1. Zn substituting for Hf near the a-HfO₂/a-InGaZnO₄ interface, 2.6 Å into the amorphous HfO2 from interface 2, at a site bonded to 6 O: HSE (remark: one site in one model; this method missed its lab check) isotropic O-17 hyperfine coupling constant of the atom with the largest spin density, charge state -1 -44.2 MHz
2. O_i near the a-HfO₂/a-InGa₃Zn₂O₈ interface, 0.7 Å into the amorphous HfO2 from interface 1, bonded to 2 O at charge +2, bonded to 2 Hf + 2 Zn at charge -2: HSE (remark: one site in one model; this method missed its lab check) isotropic O-17 hyperfine coupling constant of the atom with the largest spin density, charge state +1 -51.8 MHz